DFT results

F diffusion along the Σ7 (21-30)[0001] symmetric tilt grain boundary in hcp Ru by r²SCAN (remark: this method missed its lab check) -> substitutional F energy relative to the most stable F site there 0.00 eV, relative energy of the substitutional F–vacancy pair on Ru sites, referenced to the most stable F state there 0.46 eV, interstitial F energy relative to the most stable F site there 0.07 eV
F diffusion along the Σ9 (221)[1-10] symmetric tilt grain boundary in fcc Rh by GGA-PBEsol (remark: the same calculation in r2SCAN missed its lab check) -> substitutional F energy relative to the most stable F site there 0.00 eV, relative energy of the substitutional F–vacancy pair on Rh sites, referenced to the most stable F state there 1.07 eV, interstitial F energy relative to the most stable F site there 0.39 eV